DFT results

## PrSO5H in P2_1/c
r2SCAN results
elastic constant C44: 33.6 GPa
elastic constant C55: 61.0 GPa
elastic constant C66: 33.6 GPa
elastic constant C15: -1.8 GPa
elastic constant C25: 5.0 GPa
elastic constant C35: -6.5 GPa